Task: estimate the r2SCAN meta-GGA result for Al₂AuBaSi (space group I4mm, tetragonal).
Answer: states at the Fermi level 0.30 per eV per atom

Task: estimate the r2SCAN meta-GGA result for PdNiFe (space group I4mm, tetragonal).
Answer: states at the Fermi level 0.65 per eV per atom

Q: What does r2SCAN meta-GGA give for CuBaP₂ (space group Cmcm, orthorhombic)?
A: The states at the Fermi level is 0.27 per eV per atom.

Task: estimate the r2SCAN meta-GGA result for Ti3Mn2RuSi3 (space group Amm2).
Answer: states at the Fermi level 0.48 per eV per atom

Q: What does r2SCAN meta-GGA give for Zn₁₅Cu₂Ca₂ (space group R-3m, rhombohedral)?
A: The states at the Fermi level is 0.30 per eV per atom.

Q: What does r2SCAN meta-GGA give for Zn₂Au₄Mg₂Ba₃ (space group P-3m1, trigonal)?
A: The states at the Fermi level is 0.59 per eV per atom.

Q: What does r2SCAN meta-GGA give for ZnPd₂Sc₄ (space group R-3m, rhombohedral)?
A: The states at the Fermi level is 0.61 per eV per atom.

Task: estimate the r2SCAN meta-GGA result for Rh₃Mg₉La (space group C2/m, monoclinic).
Answer: states at the Fermi level 0.67 per eV per atom

Q: What does r2SCAN meta-GGA give for kappa-phase NiMo₄Hf₉?
A: The states at the Fermi level is 0.86 per eV per atom.

Task: estimate the r2SCAN meta-GGA result for Al₂Zn₉Y (space group I4₁/amd, tetragonal).
Answer: states at the Fermi level 0.22 per eV per atom

Q: What does r2SCAN meta-GGA give for ZnAu₃Sr₄ (space group Pmm2, orthorhombic)?
A: The states at the Fermi level is 0.55 per eV per atom.

Task: estimate the r2SCAN meta-GGA result for Zr2MnIr4Si3 (space group P-4m2).
Answer: states at the Fermi level 0.47 per eV per atom

Task: estimate the r2SCAN meta-GGA result for α-Ti₂Se.
Answer: states at the Fermi level 0.63 per eV per atom

Task: estimate the r2SCAN meta-GGA result for Sr3Pd2Al (space group P21/c).
Answer: states at the Fermi level 0.61 per eV per atom

Q: What does r2SCAN meta-GGA give for Zn₄Ag₄Mg₃ (space group I4/mmm, tetragonal)?
A: The states at the Fermi level is 0.24 per eV per atom.

Task: estimate the r2SCAN meta-GGA result for ZnAg₆Sb (space group P-1, triclinic).
Answer: states at the Fermi level 0.25 per eV per atom

Q: What does r2SCAN meta-GGA give for RuMgY₃ (space group Fmmm, orthorhombic)?
A: The states at the Fermi level is 0.93 per eV per atom.

Q: What does r2SCAN meta-GGA give for Y₆Si₂Bi (space group Immm, orthorhombic)?
A: The states at the Fermi level is 0.57 per eV per atom.

Q: What does r2SCAN meta-GGA give for Au₂Ca₂Ba (space group I4/mmm, tetragonal)?
A: The states at the Fermi level is 0.57 per eV per atom.

Q: What does r2SCAN meta-GGA give for ZnCuIr (space group P3m1, trigonal)?
A: The states at the Fermi level is 0.57 per eV per atom.

Task: estimate the r2SCAN meta-GGA result for Ru₃La₂Si₅ (space group Ibam, orthorhombic).
Answer: states at the Fermi level 0.26 per eV per atom

Task: estimate the r2SCAN meta-GGA result for Ta4VGe3 (space group I4/mcm).
Answer: states at the Fermi level 0.35 per eV per atom

Task: estimate the r2SCAN meta-GGA result for PtPd₉Hf₂ (space group P4/mmm, tetragonal).
Answer: states at the Fermi level 0.53 per eV per atom

Q: What does r2SCAN meta-GGA give for In₅Co₂La (space group Immm, orthorhombic)?
A: The states at the Fermi level is 0.47 per eV per atom.